formula	space group	system	functional	remark	result
2H-MoSe₂	-	Ce_{Mo}, with the pure elements as reservoirs	r2SCAN+rVV10 with HSE06 band edges	not checked against measurements	defect formation energy with EF halfway between the VBM and CBM -0.12 eV; defect charge state q (EF at midgap) -1 e
fluorite CeO₂	-	Ni_{Ce}, with the pure elements as reservoirs	rev-vdW-DF2 with HSE06 band edges	not checked against measurements	defect formation energy with EF halfway between the VBM and CBM 10.40 eV; defect charge state q (EF at midgap) -2 e
cubic perovskite SrTiO₃	-	Ba_{Sr}, with the pure elements as reservoirs	r2SCAN with HSE06 band edges	not checked against measurements	defect formation energy with EF halfway between the VBM and CBM 0.33 eV; defect charge state q (EF at midgap) 0.00 e
wurtzite BeO	P63mc	interstitial Au, with the pure elements as reservoirs	r2SCAN with HSE06 band edges	a lower state may be missing; not checked against measurements	defect formation energy with EF halfway between the VBM and CBM 12.46 eV; defect charge state q (EF at midgap) 1 e
monoclinic As₂Se₃	C2/m	Pdᵢ, with the pure elements as reservoirs	r2SCAN+rVV10 with HSE06 band edges	a lower state may be missing; not checked against measurements	defect formation energy with EF halfway between the VBM and CBM 0.35 eV; defect charge state q (EF at midgap) 0.00 e
stibnite Sb2S3	Pnma	As on S's site, on the 4c site with 3 Sb neighbours at a mean 2.72 Å, with the pure elements as reservoirs	DFT-HSE06	not checked against measurements	defect formation energy with EF halfway between the VBM and CBM 1.14 eV; defect charge state q (EF at midgap) -1 e; formation energy at the VBM for charge state -1 2.06 eV
CdTe	-	Mn_{Cd}, with the pure elements as reservoirs	rev-vdW-DF2 with HSE06 band edges	not checked against measurements	defect formation energy with EF halfway between the VBM and CBM 0.53 eV; defect charge state q (EF at midgap) 0.00 e
zinc-blende CdS	F4̄3m	vanadium incorporated on the Cd sublattice, with the pure elements as reservoirs	r2SCAN with HSE06 band edges	not checked against measurements	defect formation energy with EF halfway between the VBM and CBM -0.69 eV; defect charge state q (EF at midgap) 1 e
orthorhombic PbZrO₃	-	Cuᵢ, with the pure elements as reservoirs	DFT-HSE06	a lower state may be missing; not checked against measurements	defect formation energy with EF halfway between the VBM and CBM 1.23 eV; defect charge state q (EF at midgap) 1 e; formation energy at the VBM for charge state +3 -2.81 eV; formation energy at the VBM for charge state +2 -2.24 eV; formation energy at the VBM for charge state +1 -0.73 eV; formation energy at the VBM for charge state -1 6.17 eV
triclinic Ge₄SeS₃	P1̄	Au_{Ge}, an ordered alloy, on the 2i site with 2 S + 1 Se neighbours at a mean 2.48 Å, with the pure elements as reservoirs	r2SCAN+rVV10 with HSE06 band edges	not checked against measurements	defect formation energy with EF halfway between the VBM and CBM 0.88 eV; defect charge state q (EF at midgap) -1 e
LiNbO3-type LiTaO₃	-	Sc_{Li}, with the pure elements as reservoirs	rev-vdW-DF2 with HSE06 band edges	not checked against measurements	defect formation energy with EF halfway between the VBM and CBM -4.07 eV; defect charge state q (EF at midgap) 2 e
cubic Al₄Sb₃As	P4̄3m	I_{As}, an ordered alloy, with the pure elements as reservoirs	r2SCAN+rVV10 with HSE06 band edges	not converged with the cell's size; not checked against measurements	defect formation energy with EF halfway between the VBM and CBM 1.74 eV; defect charge state q (EF at midgap) 2 e
tetragonal InAlP₂	P4̄m2	Y_{Al}, with the pure elements as reservoirs	r2SCAN with HSE06 band edges	not checked against measurements	defect formation energy with EF halfway between the VBM and CBM -0.51 eV; defect charge state q (EF at midgap) 0.00 e
tetragonal MgF₂	-	Be_{Mg}, with the pure elements as reservoirs	r2SCAN with HSE06 band edges	not checked against measurements	defect formation energy with EF halfway between the VBM and CBM 2.29 eV; defect charge state q (EF at midgap) 0.00 e
monoclinic Al₇BN₈	Cm	Pt_{Al}, an ordered alloy, on the 4b site with 4 N neighbours at a mean 1.90 Å, with the pure elements as reservoirs	DFT-HSE06	a hybrid suits this metal reservoir poorly; not checked against measurements	defect formation energy with EF halfway between the VBM and CBM 6.31 eV; defect charge state q (EF at midgap) 0.00 e; formation energy at the VBM for charge state +3 2.93 eV; formation energy at the VBM for charge state +1 4.29 eV; formation energy at the VBM for charge state 0 6.31 eV; formation energy at the VBM for charge state -1 8.90 eV
rhombohedral BaTiO₃	R3m	Rh_{Ti}, with the pure elements as reservoirs	r2SCAN with HSE06 band edges	not checked against measurements	defect formation energy with EF halfway between the VBM and CBM 7.63 eV; defect charge state q (EF at midgap) -1 e
luzonite Ga₃AlAs₄	-	Clᵢ, an ordered alloy, with the pure elements as reservoirs	r2SCAN with HSE06 band edges	a lower state may be missing; not checked against measurements	defect formation energy with EF halfway between the VBM and CBM 1.75 eV; defect charge state q (EF at midgap) 1 e
cubic GaAl₃P₄	P4̄3m	Sn_{Ga}, an ordered alloy, with the pure elements as reservoirs	rev-vdW-DF2 with HSE06 band edges	not checked against measurements	defect formation energy with EF halfway between the VBM and CBM 0.97 eV; defect charge state q (EF at midgap) 1 e
monoclinic GaAl₇N₈	Cm	Au_{Ga}, an ordered alloy, with the pure elements as reservoirs	rev-vdW-DF2 with HSE06 band edges	not checked against measurements	defect formation energy with EF halfway between the VBM and CBM 5.99 eV; defect charge state q (EF at midgap) -1 e
rhombohedral Pb₂ZrTiO₆	R3m	Be_{Zr}, with the pure elements as reservoirs	rev-vdW-DF2 with HSE06 band edges	not checked against measurements	defect formation energy with EF halfway between the VBM and CBM 3.52 eV; defect charge state q (EF at midgap) -2 e
hexagonal La₂O₃	P3̄m1	Li_{La}, with the pure elements as reservoirs	r2SCAN with HSE06 band edges	not checked against measurements	defect formation energy with EF halfway between the VBM and CBM 5.08 eV; defect charge state q (EF at midgap) -2 e
B-Nb₂O₅	-	Pb_{Nb}, with the pure elements as reservoirs	DFT-HSE06	a hybrid suits this metal reservoir poorly; not checked against measurements	defect formation energy with EF halfway between the VBM and CBM 8.10 eV; defect charge state q (EF at midgap) -1 e; formation energy at the VBM for charge state +1 7.72 eV; formation energy at the VBM for charge state -1 10.13 eV; formation energy at the VBM for charge state -3 16.58 eV
alpha-Bi₂Se₃	-	Cᵢ, with the pure elements as reservoirs	rev-vdW-DF2 with HSE06 band edges	a lower state may be missing; not checked against measurements	defect formation energy with EF halfway between the VBM and CBM 3.88 eV; defect charge state q (EF at midgap) 2 e
GaP	-	Nb_{Ga}, with the pure elements as reservoirs	DFT-HSE06	a hybrid suits this metal reservoir poorly; not checked against measurements	defect formation energy with EF halfway between the VBM and CBM 1.52 eV; defect charge state q (EF at midgap) 0.00 e; formation energy at the VBM for charge state +1 1.00 eV; formation energy at the VBM for charge state 0 1.52 eV; formation energy at the VBM for charge state -1 3.62 eV
cubic MgZn₇Se₈	F4̄3m	As_{Zn}, an ordered alloy, on the 4b site with 4 Se neighbours at a mean 2.47 Å, with the pure elements as reservoirs	DFT-HSE06	not checked against measurements	defect formation energy with EF halfway between the VBM and CBM 3.07 eV; defect charge state q (EF at midgap) 1 e; formation energy at the VBM for charge state +2 1.63 eV; formation energy at the VBM for charge state +1 1.82 eV; formation energy at the VBM for charge state 0 3.61 eV; formation energy at the VBM for charge state -1 5.79 eV
tetragonal GaAlSb₂	P4̄m2	O_{Sb}, an ordered alloy, with the pure elements as reservoirs	DFT-HSE06	not checked against measurements	defect formation energy with EF halfway between the VBM and CBM -1.54 eV; defect charge state q (EF at midgap) 1 e; formation energy at the VBM for charge state +1 -2.08 eV; formation energy at the VBM for charge state -1 -0.83 eV
3R-MoS2	R3m	Sc on Mo's site, with the pure elements as reservoirs	DFT-HSE06	a hybrid suits this metal reservoir poorly; not checked against measurements	defect formation energy with EF halfway between the VBM and CBM -0.18 eV; defect charge state q (EF at midgap) -1 e; formation energy at the VBM for charge state -1 0.46 eV; formation energy at the VBM for charge state -2 1.16 eV; formation energy at the VBM for charge state -3 2.36 eV
AlSb	-	Li_{Al}, with the pure elements as reservoirs	r2SCAN+rVV10 with HSE06 band edges	not checked against measurements	defect formation energy with EF halfway between the VBM and CBM 0.56 eV; defect charge state q (EF at midgap) -2 e
cubic InAl₃P₄	P4̄3m	Arᵢ, an ordered alloy, with the pure elements as reservoirs	DFT-HSE06	a lower state may be missing; not checked against measurements	defect formation energy with EF halfway between the VBM and CBM 5.13 eV; defect charge state q (EF at midgap) 0.00 e; formation energy at the VBM for charge state +2 3.66 eV; formation energy at the VBM for charge state 0 5.13 eV
cubic Mg₃CdTe₄	P4̄3m	Ti_{Mg}, an ordered alloy, with the pure elements as reservoirs	r2SCAN+rVV10 with HSE06 band edges	not checked against measurements	defect formation energy with EF halfway between the VBM and CBM 1.32 eV; defect charge state q (EF at midgap) 0.00 e
tetragonal MgZnSe₂	P4̄m2	Ru_{Mg}, an ordered alloy, with the pure elements as reservoirs	DFT-HSE06	a hybrid suits this metal reservoir poorly; not checked against measurements	defect formation energy with EF halfway between the VBM and CBM 3.76 eV; defect charge state q (EF at midgap) 0.00 e; formation energy at the VBM for charge state +2 2.16 eV; formation energy at the VBM for charge state +1 2.75 eV; formation energy at the VBM for charge state 0 3.76 eV; formation energy at the VBM for charge state -1 6.04 eV
CdI2-type HfS₂	-	Sr_{Hf}, with the pure elements as reservoirs	r2SCAN+rVV10 with HSE06 band edges	not checked against measurements	defect formation energy with EF halfway between the VBM and CBM 2.86 eV; defect charge state q (EF at midgap) -2 e